First-principles data

r2SCAN run on an O vacancy near the interface of amorphous Al2O3 on bixbyite In2O3(001), 0.0 Å into the bixbyite In2O3 from interface 1, total charge 0, reaction: the O vacancy + H2 → 2 H on its cations (remark: one path at one site in one model; not checked against measurements) finished: ΔE‡ (forward) = 0.82 eV, reverse activation energy = 0.95 eV, reaction energy, ΔE = -0.13 eV